Computed values

compound & space group & system & functional & remark & result \\
\hline
amorphous In-Ga-Zn oxide (In:Ga:Zn = 2:1:3) & - & Zn atom (bonded to 4 O; to 5 O without the defect; 2.34 Å from the defect) at an O vacancy holding one H (charge +1; as H on metal; the missing O was bonded to 1 Ga and 3 Zn; nearest metals Zn at 1.8 Å, Zn at 2.0 Å, Zn at 2.3 Å, Ga at 2.9 Å and Zn at 3.4 Å) & DFT (r2SCAN) & not checked against measurements; a learned potential made the glass; without the cell's charged background, about 0.2 eV higher per unit of positive charge; with the core hole its sign may differ & initial-state contribution to the Zn 1s binding energy shift from the average over Zn atoms in the defect-free film 0.21 eV; initial-state ΔBE(Zn 1s) vs. the same atom without the defect 0.45 eV \\
rearranged form of amorphous SiO2 with F & - & one impact of a neutral 5 eV Cl atom, incident along the normal, on a line that passes 0.56 Å from F 1.4 Å below the top and 0.92 Å from Si 2.3 Å below the top, slab at 0 K & r2SCAN molecular dynamics & not checked against measurements; one trajectory, not a mean; a learned potential made the glass & number of ruptured substrate bonds in the final configuration 0.00 \\
alpha-quartz GeO$_2$ & - & F$_{\mathrm{O}}$-F$_{\mathrm{O}}$, charge +1, spin 1/2, about C1 symmetry, nucleus: F with 1 Ge at 1.72 Å, part of the defect, 3.2 Å from the atom with the most spin & hybrid DFT (HSE06) & this charge is never the stable one & Voronoi spin population of the atom 0.000 electrons \\
BN & P6$_3$mc & WZ, [10$\bar{1}$0] tension, other σ$_{ij}$ = 0 & DFT (r2SCAN) & - & transverse strain perpendicular to the loading direction and to [$\bar{1}$2$\bar{1}$0] at 1% tensile strain 0.0 %; transverse strain perpendicular to the loading direction and to [$\bar{1}$2$\bar{1}$0] at 2.5% tensile strain -0.1 %; transverse strain perpendicular to the loading direction and to [$\bar{1}$2$\bar{1}$0] at 5% tensile strain -0.3 %; transverse strain perpendicular to the loading direction and to [$\bar{1}$2$\bar{1}$0] at 7.5% tensile strain -0.4 %; transverse strain perpendicular to the loading direction and to [$\bar{1}$2$\bar{1}$0] at 8.8% tensile strain -0.4 %; transverse strain perpendicular to the loading direction and to [$\bar{1}$2$\bar{1}$0] at 10% tensile strain -0.5 % \\
InAl3P4 & P-43m & S on P's site, an ordered alloy, in the growth that favours it most, with chemical potentials relative to the elements of -1.44 eV for S and -0.55 eV for P & r2SCAN with HSE06 band edges + a hydrogenic model with r2SCAN's band mass & not checked against measurements & formation energy in the 0 charge state with the Fermi level at the valence band maximum 1.42 eV \\
gas-phase dissociation Cu(nacnac)(CNMe)⁺ → Cu(CNMe) + nacnac⁺ (rearranged) & - & CNMe: methyl isocyanide, nacnac: N,N'-dimethyl-2,4-pentanediiminato & ωB97M-V//ωB97X-D3(BJ) & not checked against measurements & ΔE$_{diss}$(0 K) 2.59 eV \\
magnesium zinc selenide (MgZnSe$_2$) & P$\bar{4}$m2 & Ni$_{\mathrm{i}}$ defect, alloy with an ordered atomic arrangement & hybrid DFT (HSE06) & - & minimum Ni–Se interatomic distance in charge state +2 2.38 Å; minimum Ni–Se interatomic distance in charge state +1 2.45 Å; minimum Ni–Se interatomic distance in charge state 0 2.29 Å \\
a-InGaO (In:Ga = 1:1) & - & Ga atom (bonded to 4 O; to 5 O without the defect; 2.19 Å from the defect) at an O vacancy (charge +2; the missing O was bonded to 3 Ga; nearest metals Ga at 2.0 Å, Ga at 2.2 Å, Ga at 2.3 Å, Ga at 3.2 Å and In at 3.5 Å) & DFT (r2SCAN) & not checked against measurements; a learned potential made the glass; without the cell's charged background, about 0.2 eV higher per unit of positive charge; with the core hole its sign may differ & initial-state contribution to the Ga 1s binding energy shift from the average over Ga atoms in the defect-free film -0.12 eV; initial-state ΔBE(Ga 1s) vs. the same atom without the defect -0.10 eV \\
aqueous oxidation of the Si-Si bond of SiF3-SiH2CH3 (a cluster model of carbon-doped silicon) by H2O2 & - & explicit solvation by 3 extra waters, 1 molar etchant, oxidation in more than one elementary step & ωB97M-V/C-PCM//B3LYP-D4 & this method missed its lab check; in ωB97M-V/SMD it lies below a neighboring minimum, so is no barrier from that side & ΔG$_{TS1}$ referenced to the separate reactants (Si–O bond making and H transfer, T = 25 °C) 42.3 kJ mol⁻¹ \\
free-standing brookite TiO$_2$ nanosheet with (001) faces and 6 cation layers & - & hkl for a 9.2 × 5.4 × 5.1 Å cell, surface substitution of 1 × (2 N for 3 O) per 50 Å² cell per side & r2SCAN+rVV10 & not checked against measurements; the k-mesh can miss a band edge & energy from the valence band maximum to the vacuum level (average of both surfaces) 6.90 eV; mean of the top- and bottom-surface EAs 4.72 eV; computed E$_g$ (counting any surface states) 2.18 eV \\
unpassivated clean GaAs(110) surface & - & reaction Bi(CH3)3(g) → Bi(CH3)2* + CH3* (dissociative adsorption; Bi(CH3)2 goes to the As atom and CH3 to the Ga atom) at two bonded surface atoms (bare Ga and bare As), A = 1.35 nm² per surface cell & transition-state theory on RPBE//r2SCAN+rVV10 & r2SCAN+rVV10 missed its lab check on barriers & log10(rate/s⁻¹) per free site from the gas at 1 Torr, 400 °C -9.5; log10(rate/s⁻¹) per free site from the gas at 1 Torr, 550 °C -7.6; log10(rate/s⁻¹) per free site from the gas at 1 Torr, 700 °C -6.3 \\
Zn$_2$SnO$_4$ (P$_{4122}$) doped with Si on 3.12% of the Zn sites (7.7×10²⁰ cm⁻³) & - & r2SCAN cell dimensions of the dopant-free crystal, periodic neutral dopants on 4-coordinate sites with O ligands, local point group 2, spin-orbit effects excluded & DFT (r2SCAN) & not checked against measurements; another form is close in energy, and other methods may prefer it & Fermi level position above the CBM (pristine host, same electron density, compensating jellium) 1.388 eV \\
wurtzite AlN & P6$_3$mc & Mg$_{\mathrm{Al}}$-Sc$_{\mathrm{Al}}$, charge 0, spin 1/2, about Cs symmetry, nucleus: N with 4 Al at 1.89 Å, 2.9 Å from the atom with the most spin, mean of 2 alike & hybrid DFT (HSE06) & - & p-projected spin magnetization within the atom's PAW sphere 0.041 electrons \\
WSe2 & - & recoiling Se atom, 2H polytype, bonded to 3 W, 150-atom cell at 0 K, at r2SCAN+rVV10's lattice, kicked about 3° off [10-10], 65° from pointing at a bonded neighbour, on a line that passes 1.5 Å from the W atom 3.9 Å ahead, one trajectory after a recoil of 51.4 eV & r2SCAN molecular dynamics & - & E$_{pot}$(t = 695.35 fs) − E$_{pot}$(perfect crystal) 27.91 eV; E$_{pot}$(t = 1040.34 fs) − E$_{pot}$(perfect crystal) 19.86 eV \\
atomic H adsorbed on Ru(0001) precovered with 1.3 cod per nm² & - & 1.59 nm² cell, cod: 1,5-cyclooctadiene & rev-vdW-DF2 & - & total net Bader charge summed over the adsorbate atoms -0.27 e; ΔΦ$_{ads}$ -0.01 eV; highest unscaled harmonic adsorbate frequency ω$_{max}$ 1091 1/cm \\
a-GaZnO (Ga:Zn = 1:1) & - & Ga atom (bonded to 4 O at 1.80 to 1.89 Å), no defects, quench #5 & r2SCAN with semicore states & such values missed their lab check; a learned potential made the glass & ⁷¹Ga quadrupole coupling constant (C_Q) -20.5 MHz \\
volume diffusion of N in BCC W & - & - & DFT (r2SCAN) & this method missed its lab check & N interstitial migration energy barrier 0.82 eV \\
amorphous In-Zn oxide (In:Zn = 1:1) & - & 12 non-hydroxyl O atoms (those within 4 Å of the defect) at interstitial H (charge +1; as a hydroxyl; nearest metals In at 2.6 Å, Zn at 2.6 Å, In at 2.6 Å, In at 2.7 Å and In at 3.2 Å) & DFT (r2SCAN) & not checked against measurements; a learned potential made the glass; without the cell's charged background, about 0.2 eV higher per unit of positive charge & initial-state contribution to the mean oxygen 1s binding-energy shift from the same atoms in the absence of the defect 0.07 eV \\
c-Si & - & Bi$_{\mathrm{Si}}$-Cl$_{\mathrm{i}}$, net magnetization 0 μB (q = +2), 1 μB (q = +1) & HISS & one charge is never the lowest (negative U); the pair isn't bound at some charges & generalised configuration coordinate offset ΔQ between the +2 and +1 charge states 2.49 amu^½ Å; maximum atomic displacement between charge states +2 and +1 0.35 Å \\
a-InGaO (In:Ga = 3:1) & - & O atom (bonded to 3 In and 1 Ga; 3.71 Å from the defect) (the lower in coupling of 2 such) at interstitial H (charge -1; as a hydroxyl; nearest metals Ga at 2.3 Å, In at 2.6 Å, In at 2.8 Å, Ga at 3.0 Å and In at 3.3 Å) & HSE06 on r2SCAN geometries & such values missed their lab check; a learned potential made the glass; the structure isn't a minimum in HSE06; it may ionize in a larger cell; metals trap two of the electrons, and in HSE06 such forms are almost never as stable as charge +1; includes a lasting rearrangement of the glass & ¹⁷O quadrupolar coupling constant C_Q -1.62 MHz \\
reaction NiCp2* → Ni(Cp)* + (Cp)* on Ni/Si-terminated NiSi(111) precovered with 2.6 N(CH3)2 per nm² & - & in-plane cell area 1.54 nm² & harmonic transition-state theory on optB88-vdW//rev-vdW-DF2 & the same calculation in rev-vdW-DF2 missed its lab check on clean surfaces' barriers; only an estimate, as no saddle converged; may be too fast, as any rise to the separated fragments isn't counted & log10(k$_f$/s⁻¹) at 200 °C -0.2; log10(k$_f$/s⁻¹) at 300 °C 2.1; log10(k$_f$/s⁻¹) at 400 °C 3.7 \\
Pd & Fm$\bar{3}$m & I hopping between interstitial positions & RPBE on rescaled r2SCAN geometries & not checked against measurements; run without spin, though r2SCAN would give the crystal moments; the small cell strains the interstitial, raising its energy; the small cell strains the saddle, raising its energy & E$_m$ (3D diffusion, without ZPE) 0.51 eV; 3D diffusion barrier with r2SCAN zero-point correction 0.50 eV \\
an O vacancy near the interface of Al2O3 on Al0.25Ga0.75N(0001) & - & 2.7 Å into the amorphous Al2O3 from interface 1, the Ga face, (0001), of Al0.25Ga0.75N against Al2O3, total charge +2, reaction: H in the O vacancy + H on a nearby anion → the vacancy + H2 & DFT (r2SCAN) & one path at one site in one model; the products have a lower arrangement; not checked against measurements & reverse barrier 0.57 eV; reaction energy ΔE$_r$ (E$_{FS}$ − E$_{IS}$) 0.52 eV \\
magnesium cadmium telluride (Mg$_3$CdTe$_4$) & P$\bar{4}$3m & Bi$_{\mathrm{Te}}$ defect, alloy with an ordered atomic arrangement & r2SCAN+rVV10 with HSE06 band edges & this method missed its lab check & q$_{min}$ (lowest stable charge state) -1 e \\
GaAlAs$_2$ (P-4m2) with a substitutional Se concentration of 3.4×10²⁰/cm³ (1.56% of As lattice sites) & - & ordered alloy, periodically repeated neutral dopants, lattice constants fixed at the undoped r2SCAN values, no SOC & DFT (r2SCAN) & not checked against measurements & free-electron density normalized to the dopant density (n/N$_{dop}$) 1 \\
anatase TiO2 with 1 Sr for Ti and 1 O vacancy in 12 formula units & - & lowest arrangement found, stress-free & HSE06 on r2SCAN+rVV10 geometries & the same calculation in r2SCAN+rVV10 missed its lab check; the rutile cell is probably only metastable; the rutile cell is partly reconstructed; the rutile cell can't hold a distortion that may lower it; the anatase cell is partly reconstructed; these methods wrongly put other TiO2 phases below rutile & energy difference ΔE relative to the rutile structure -81.8 meV per formula unit \\
the gas-phase dissociative electron attachment e⁻ + Fe(acac)3 → Fe(acac)2⁻ + acac & - & acac: acetylacetonato & r2SCAN-D4//ωB97X-D3(BJ) & not checked against measurements & thermodynamic energy threshold E$_{thr}$ at 0 K 2.17 eV \\
N on O's site in amorphous In-Zn oxide (In:Zn = 5:1) & - & at an O site originally bonded to In at 2.04 Å, In at 2.07 Å, In at 2.11 Å, Fermi level at the conduction band minimum, against ½N2 and ½O2 & hybrid DFT (HSE06) & a learned potential made the glass; not checked against measurements, and a related check on crystals missed; one site in one model; includes a lasting rearrangement of the glass & energy required to form the defect in charge state -1 4.81 eV \\
vanadium silicide (VSi$_2$) & P6$_2$22 & C$_{\mathrm{i}}$ defect, lowest-energy site, C coordinated by 4 Si and 4 V & DFT (r2SCAN) & rough, from a coarse k-mesh & defect relaxation volume 4.8 Å^3 \\
H substituting for one Si atom at a depth of 3.4 Å in Si/Ti-terminated TiSi(210) & - & axes b < c < a, H sits at the side of the vacancy, whose formation is included & rev-vdW-DF2 & - & H height above the topmost atoms of the clean surface -2.87 Å; shift of H from its lattice site 1.01 Å; shortest H–Ti distance 1.87 Å; Bader charge on H -0.62 e; maximum relaxation distance of any host atom 0.28 Å \\
gaseous S(NH2)2 & - & name: diamidosulfur & binary-encounter-Bethe (BEB) theory on G0W0 levels//ωB97X-D3(BJ) & not checked against measurements & total electron ionization cross section at 10 eV 0.159 Å²; total electron ionization cross section at 12 eV 0.859 Å²; total electron ionization cross section at 15 eV 2.06 Å²; total electron ionization cross section at 20 eV 4.00 Å²; total electron ionization cross section at 30 eV 6.85 Å²; total electron ionization cross section at 50 eV 9.14 Å² \\
wurtzite GaN & - & Mn$_{\mathrm{Ga}}$-S$_{\mathrm{N}}$, charge 0, spin 5/2, about Cs symmetry, nucleus: Mn with 3 N at 2.02 to 2.03 Å and 1 S at 2.33 Å, part of the defect and with the most spin & hybrid DFT (HSE06) & transition-metal guests' couplings missed their lab check; the orbital term is left out, and may be large & ⁵⁵Mn Fermi contact parameter -69.7 MHz; ⁵⁵Mn anisotropic hyperfine coupling b (A∥ = a + 2b) -3.37 MHz \\